compound, system, method, C-C distance in the transition state (breaking bond) [Å], magnitude of the transition state's imaginary frequency (rigid slab) [cm-1], net Bader charge on the adsorbate in the transition state [e], zero-point correction to the forward barrier [eV]
reaction CCHC* → CHC* + C* on Ru(0001) precovered with 3.9 CN per nm², surface cell area 1.02 nm², rev-vdW-DF2, 2.14, 298, -0.92, -0.08